Calculated properties

## ZrRuPdGa in I-4m2, No. 119, (100)-oriented surface, 4.2 Å thick
HSEsol results
remark: doubtful: it includes the strain energy of another functional's geometry
specific surface energy: 1.93 J/m2

## Sc3VRu4 in P4/mmm, Mg substituting for Sc (14-fold site), 1 in 12
r2SCAN meta-GGA results
average DOS within approximately ±0.4 eV of the Fermi level: 0.587 states/eV per atom

## BaCaBiBr in R-3m, No. 166
optB88-vdW results
direction-averaged hole mass mh (harmonic mean): 1.265 m_0

## SnGe3 in R3m
DFT (PBEsol) results
average DOS within approximately ±0.2 eV of the Fermi level: 0.066 states/eV per atom

## BaMgCu2 in P63/mmc, No. 194, Ag_Cu, site fraction 1/16
r2SCAN meta-GGA results
cell parameter a: 4.557 angstrom
c lattice constant: 11.18 angstrom
average bond length at the dopant site (6 nearest neighbors): 2.764 angstrom
ΔV_atom/V_atom: 1.057 %

## ZnMoN2 in P63/mmc, (11-20) surface, 4.3 Å film
HISS results
electron affinity: 3.95 eV

## Cr2Ta2C3 in C2/m, No. 12, (110)-oriented surface, 8.6 Å thick
BEEF-vdW results
vacuum work function: 3.61 eV

## Ni2Sn3 in P63/mmc
DFT (PBEsol) results
formation enthalpy: -0.26 eV atom⁻¹

## Ga2Al3As4Sb in Imm2, No. 44, (010)-oriented surface, 4.1 Å thick
HSE06 hybrid DFT results
calculated bandgap: 1.88 eV

## LaCo2Ga5 in Immm, (010) surface, 10.2 Å film
r2SCAN meta-GGA results
avg. NN distance rNN: 2.420 angstrom
film thickness t from the outermost nuclear positions: 9.287 angstrom
shortest nearest-neighbor distance: 2.253 angstrom

## Fe4Rh4Ni5 in P-1, neutral Ni-on-Rh antisite, 26-atom cell
r2SCAN+rVV10 results
average DOS within approximately ±0.4 eV of the Fermi level: 0.672 states/eV per atom
spin polarisation near the Fermi level: -42.48 %
M_tot per cell: 39.16 Bohr magnetons
maximum local spin moment: 3.274 Bohr magnetons

## Hf2Nb3C2N3 in C2/m, (100) surface, 9.2 Å film
r2SCAN+SOC results
average DOS within approximately ±0.2 eV of the Fermi level: 0.489 states/eV per atom